B4 OZn, Al_Zn-Cu_Zn, C1 geometry, q = 0
functional: r2SCAN
remark: the structure may be metastable in r2SCAN
average Al–O bond length over 4 bonds to the defect Al: 1.786 angstrom
total magnetic moment (spin contribution): 0 μ_B